Computed values

Task: estimate the PBEsol result for the Nb_Ga defect in β-gallium(III) oxide (octahedrally coordinated Ga site, +1 charge state, 1 unpaired electron).
Answer: distance between Nb and its nearest O neighbour 1.97 angstrom, Nb–O stretching force constant for the nearest O atom 10.2 eV/Å², distance from Nb to each of its 2nd to 3rd closest O neighbors 2.00 angstrom, bond-stretching force constant between niobium and each of its 2nd to 3rd closest oxygen atoms 10.5 eV/Å², Nb–O distance (4th nearest O atom) 2.05 angstrom and spring constant along the line from niobium to the 4th closest oxygen atom 5.9 eV/Å²